First-principles data

formula & symmetry & case & theory & result \\
\hline
AuCuCoSn & Pmmm & - & vdW-DF-cx & mean density of states in a window of roughly ±0.4 eV centred on E$_F$ 0.631 states/eV per atom \\
ScCo$_2$AlGa & Cmmm & 1/1 superlattice & DFT (PBEsol) & atomic volume 14.8 Å3/atom \\